Simulation summary

Crystal; Symmetry; Case; Functional; Remark; Result; measured
tetragonal Ti₄HfN₄; I4/m; -; DFT-r2SCAN; -; density of states within about 0.2 eV of the Fermi level 0.479 states/eV per atom; -
trigonal NiTa₂S₄; P3̄m1; isolated sheet, 1 ML; rVV10; -; calculated band gap 0.00 eV; -
tetragonal Co₄MoTi₅; P4/mmm; hafnium at the titanium position (site 2 of 3), 1 out of 20; DFT-PBEsol; -; substitution energy 0.17 eV; -
monoclinic Al₂Ni₃Co₂; C2/m; neutral vacant nickel site (next to 4 Al, 5 Co and 3 Ni), cell size N_atoms = 28; BEEF-vdW; -; "density of states within about 0.4 eV of the Fermi level 0.875 states/eV per atom; spin polarisation near the Fermi level -41.44 %; net spin moment of the cell 12.54 μB; largest spin moment on one atom 1.386 μB"; -
(101̄0) hexagonal Ni₂Fe surface; P6̄2m; film 11.7 angstroms in thickness; DFT-r2SCAN; -; magnetic moment 1.40 μB/atom; -
SrCaCu2O4; I4/mmm; -; DFT-r2SCAN; -; "transverse speed of sound in a polycrystal 3.726 km/s; elastic Debye temperature 531.1 K"; -
triclinic AlIn₅P₄Sb₂; P1; germanium at the phosphorus position (site 2 of 4), 1 out of 8; DFT-HSE06; -; "calculated widest gap near the Fermi level 0.435 eV; calculated gap between filled and empty levels 0.000 eV"; -
trigonal Cu₃Ag₅Co₄; P3m1; iron at the cobalt position (next to 9 Co and 3 Cu), Fe doping level: 25%; optB88-vdW; -; "density of states within about 0.4 eV of the Fermi level 0.723 states/eV per atom; spin polarisation near the Fermi level -53.55 %; net spin moment of the cell 7.308 μB; largest spin moment on one atom 2.497 μB"; -
ZrO2; C2/m; (010) surface, 16.3 Å film; DFT-HSE06; -; electron affinity 2.09 eV; ZrO2 (phase not stated): electron affinity 2.5 eV
(101̄0) trigonal Sn₂Ni₂ScLa surface; P3̄m1; film 11.5 angstroms in thickness; DFT-HSE06; -; calculated band gap 0.00 eV; -
Ca3RhGa3Ge2; P-62m; (10-10) surface, 11.9 Å film; PET-OMAD-S (machine-learned potential); -; surface energy 0.91 J/m2; -
tetragonal SnNi₂Tb₂; P4/mbm; -; DFT-HSE06; -; magnetic moment 2.47 μB/atom; -
LaYP2; P4/mmm; neutral La vacancy, 32-atom cell, from the pure elements; r²SCAN+SOC; -; formation energy 7.63 eV; -
Sc3Pd12Sb; P4/mmm; -; r²SCAN+SOC; -; density of states within about 0.4 eV of the Fermi level 0.496 states/eV per atom; -
(110) tetragonal Ga₂PBi surface; I4̄2d; film 8.3 angstroms in thickness; PET-MAD-S 1.6 (machine-learned potential); -; surface energy 0.52 J/m2; -
tetragonal Ga₆RhSr; P4/mmm; neutral vacant rhodium site, 32-atom supercell, elemental reference states; DFT-HSE06; doubtful: it includes the strain energy of another functional's geometry; formation energy 2.61 eV; -
monoclinic Sr₂GeO₄; P2₁/c; hydrogen at the oxygen position (site 3 of 4), 1 out of 16; DFT-HSE06; -; "lattice constant a 5.865 Å; lattice constant b 7.201 Å; lattice constant c 11.24 Å; mean distance from the doped site to its nearest neighbour 1.815 Å; change in volume per atom 0.101 %"; -
cubic MnCaCs₂F₆; Fm3̄m; neutral vacant fluorine site, 30-atom supercell, elemental reference states; DFT (LDA); doubtful: it includes the strain energy of another functional's geometry; formation energy 6.57 eV; -
Pt4Zn3Ga; I4/mmm; -; DFT-r2SCAN; -; volume 14.3 Å³/atom; -
orthorhombic Pd₃Rh₃Sc₅Y; Imm2; -; DFT-r2SCAN; -; "density 7.327 g/cm³; mean distance to the nearest neighbour 2.786 Å; lattice constant a 4.635 Å; lattice constant b 13.93 Å; lattice constant c 6.611 Å; mean distance from Sc to its 8 nearest neighbours 2.837 Å"; -
hexagonal CdFrCl₃; P6₃/mmc; tellurium at the chlorine position, 1 out of 18; DFT-r2SCAN; -; "lattice constant a 7.545 Å; lattice constant c 6.562 Å; mean distance from the doped site to its 2 nearest neighbours 2.870 Å; change in volume per atom 2.759 %"; -
Mg6SSe5; C2/m; -; DFT-r2SCAN; doubtful; electron effective mass 0.31 m_e; -
monoclinic Ga₂MgGeO₆; C2/c; -; GAM; -; calculated smallest direct gap 2.499 eV; -
YSc4InN6; P3m1; neutral In-on-Sc antisite (site 1 of 4), 36-atom cell, from the pure elements; DFT-PBEsol; -; formation energy 4.56 eV; -